Calculated properties

With r2SCAN with independent particles and HSE06's gap, where absorption reaches 1 per μm, we obtain for SrYAgS3 [C2/m] (remark: 0.86 eV above the gap) a photon energy at which absorption reaches 1 per μm of 2.65 eV.
Calculations on Li2SiAs2 [I-42d] with an independent-particle absorption spectrum (r2SCAN+rVV10, shifted to HSE06's gap) yield a photon energy at which absorption reaches 1 per μm of 2.55 eV, an electronic permittivity by independent particles of 8.83, a spread of the onset of absorption between polarisations of 0.17 eV and a computed height of the onset of absorption above the band gap of 0.64 eV.
Calculations on NaLuCdTe₃ [Cmcm] with r2SCAN+rVV10 with independent particles and r2SCAN+rVV10's gap, where absorption reaches 1 per μm (remark: by direct transitions alone, 0.14 eV above the indirect gap) yield a photon energy at which absorption reaches 1 per μm of 1.93 eV.
Calculations on Cu6W5S10I6 [P1] (gap: HSE06, wavelength: 589, thickness: 500) with r2SCAN+rVV10 with independent particles and HSE06's gap, where absorption reaches 1 per μm (remark: by direct transitions alone, 0.90 eV above the indirect gap) yield a photon energy at which absorption reaches 1 per μm of 2.46 eV.
Calculations on Cs₂CdI₂Cl₂ [I4/mmm] (gap: HSE06, wavelength: 589, thickness: 500) with r2SCAN+rVV10 with independent particles and HSE06's gap, where absorption reaches 1 per μm yield a photon energy at which absorption reaches 1 per μm of 3.68 eV.
Calculations on NaNb₂O₄Br₃ [Cmm2] (gap: HSE06, wavelength: 589, thickness: 500) with r2SCAN+rVV10 with independent particles and HSE06's gap, where absorption reaches 1 per μm (remark: by direct transitions alone, 0.97 eV above the indirect gap) yield a photon energy at which absorption reaches 1 per μm of 2.56 eV.
Calculations on Rb2W2O7 [P21/c] with r2SCAN with independent particles and HSE06's gap, where absorption reaches 1 per μm (remark: by direct transitions alone, 0.63 eV above the indirect gap) yield a photon energy at which absorption reaches 1 per μm of 4.56 eV.
Calculations on K₄MgMoN₄ [I222] (gap: HSE06, wavelength: 589, thickness: 500) with PBEsol with independent particles and HSE06's gap, where absorption reaches 1 per μm (remark: by direct transitions alone, 0.11 eV above the indirect gap) yield a photon energy at which absorption reaches 1 per μm of 3.21 eV.
With r2SCAN with independent particles and HSE06's gap, where absorption reaches 1 per μm, we obtain for GaSi₂As [R3m] (remark: by direct transitions alone, 0.71 eV above the indirect gap) a photon energy at which absorption reaches 1 per μm of 2.02 eV.
With r2SCAN+rVV10 with independent particles and r2SCAN+rVV10's gap, where absorption reaches 1 per μm, we obtain for Ba₃ONBr [P3m1] a photon energy at which absorption reaches 1 per μm of 1.76 eV.
With r2SCAN with independent particles and G0W0's gap, where absorption reaches 1 per μm, we obtain for ZnO (zinc monoxide) (gap: G0W0, wavelength: 589, thickness: 500) a photon energy at which absorption reaches 1 per μm of 2.89 eV.
With an independent-particle absorption spectrum (r2SCAN, shifted to HSE06's gap), we obtain for K₂AuH₃ [C2/c] (remark: by direct transitions alone, 0.04 eV above the indirect gap) a photon energy at which absorption reaches 1 per μm of 1.85 eV.
With r2SCAN+rVV10 with independent particles and HSE06's gap, where absorption reaches 1 per μm, we obtain for ICl₃ (iodine(III) chloride) [P-1] (remark: by direct transitions alone, 0.60 eV above the indirect gap) a photon energy at which absorption reaches 1 per μm of 3.19 eV.
Calculations on Cs₃Na₂LiSb₂ [P6₃/mmc] (gap: HSE06, wavelength: 589, thickness: 50) with r2SCAN with independent particles and HSE06's gap, where absorption reaches 1 per μm (remark: 0.36 eV above the gap) yield a photon energy at which absorption reaches 1 per μm of 1.42 eV.
Calculations on CaThNb₂O₈ [C2] with an independent-particle absorption spectrum (r2SCAN, shifted to HSE06's gap) (remark: by direct transitions alone, 0.20 eV above the indirect gap) yield a photon energy at which absorption reaches 1 per μm of 5.53 eV.
Calculations on chalcopyrite magnesium germanium diphosphide with r2SCAN with independent particles and r2SCAN's gap, where absorption reaches 1 per μm yield a photon energy at which absorption reaches 1 per μm of 2.40 eV.
Calculations on Hg2Sb4O5Br4 [C2] with r2SCAN with independent particles and HSE06's gap, where absorption reaches 1 per μm yield a photon energy at which absorption reaches 1 per μm of 3.19 eV.
With r2SCAN with independent particles and HSE06's gap, where absorption reaches 1 per μm, we obtain for SrMgSi [Pnma] (gap: HSE06, wavelength: 589, thickness: 500) (remark: by direct transitions alone, 0.21 eV above the indirect gap) a photon energy at which absorption reaches 1 per μm of 0.57 eV.
With r2SCAN with independent particles and HSE06's gap, where absorption reaches 1 per μm, we obtain for Ba₂SrNbO₅(OH) [P1] (gap: HSE06, wavelength: 1064, thickness: 500) (remark: 0.36 eV above the gap) a photon energy at which absorption reaches 1 per μm of 5.44 eV.
Calculations on NaBaAs [P-62m] with an independent-particle absorption spectrum (r2SCAN, shifted to HSE06's gap) yield a photon energy at which absorption reaches 1 per μm of 1.61 eV, an electronic permittivity by independent particles of 7.82, a long-wave birefringence by independent particles of 0.000, a long-wave refractive index by independent particles of 2.80, a spread of the onset of absorption between polarisations of 0.26 eV and a computed height of the onset of absorption above the band gap of 0.25 eV.
With r2SCAN with independent particles and r2SCAN's gap, where absorption reaches 1 per μm, we obtain for Ca(N₃)₂ (calcium diazide) [Fddd] (gap: own, wavelength: 589, thickness: 500) a photon energy at which absorption reaches 1 per μm of 4.45 eV.
Calculations on AlWO₄ [C2/m] with an independent-particle absorption spectrum (r2SCAN+D4, shifted to HSE06's gap) (remark: by direct transitions alone, 0.09 eV above the indirect gap) yield a photon energy at which absorption reaches 1 per μm of 2.44 eV.
With an independent-particle absorption spectrum (r2SCAN+rVV10, shifted to HSE06's gap), we obtain for Ag3SBr [Pm-3m] (remark: by direct transitions alone, 1.17 eV above the indirect gap) a photon energy at which absorption reaches 1 per μm of 3.22 eV.
With r2SCAN+rVV10 with independent particles and G0W0's gap, where absorption reaches 1 per μm, we obtain for MgTeCl₆ [P-31m] (remark: by direct transitions alone, 0.05 eV above the indirect gap) a photon energy at which absorption reaches 1 per μm of 5.41 eV.
With r2SCAN with independent particles and HSE06's gap, where absorption reaches 1 per μm, we obtain for CdTiO3 [Pnma] a photon energy at which absorption reaches 1 per μm of 3.94 eV.
Calculations on Cs₃Sn₂Br₉ [P3m1] with r2SCAN+rVV10 with independent particles and HSE06's gap, where absorption reaches 1 per μm (remark: by direct transitions alone, 0.16 eV above the indirect gap) yield a photon energy at which absorption reaches 1 per μm of 1.37 eV.
With r2SCAN+rVV10 with independent particles and HSE06's gap, where absorption reaches 1 per μm, we obtain for CsGa₂SbSe₂ [P-4m2] a photon energy at which absorption reaches 1 per μm of 0.94 eV.
With r2SCAN with independent particles and HSE06's gap, where absorption reaches 1 per μm, we obtain for K₂PdH₂ [Fdd2] (gap: HSE06, wavelength: 589, thickness: 500) (remark: by direct transitions alone, 0.11 eV above the indirect gap) a photon energy at which absorption reaches 1 per μm of 2.37 eV.
Calculations on Ba(N₃)Cl [P2₁/m] (gap: HSE06, wavelength: 589, thickness: 500) with r2SCAN+rVV10 with independent particles and HSE06's gap, where absorption reaches 1 per μm (remark: by direct transitions alone, 0.20 eV above the indirect gap) yield a photon energy at which absorption reaches 1 per μm of 5.54 eV.
With r2SCAN with independent particles and r2SCAN's gap, where absorption reaches 1 per μm, we obtain for Rb3Ga5Al4 [I-4m2] (remark: by direct transitions alone, 0.16 eV above the indirect gap) a photon energy at which absorption reaches 1 per μm of 0.36 eV.
Calculations on LiBaSb [P6₃/mmc] with r2SCAN+rVV10 with independent particles and G0W0's gap, where absorption reaches 1 per μm (remark: by direct transitions alone, 0.22 eV above the indirect gap) yield a photon energy at which absorption reaches 1 per μm of 1.86 eV.
With r2SCAN with independent particles and HSE06's gap, where absorption reaches 1 per μm, we obtain for K₂Ti₂O₅ (potassium dititanate) [C2/m] a photon energy at which absorption reaches 1 per μm of 5.10 eV.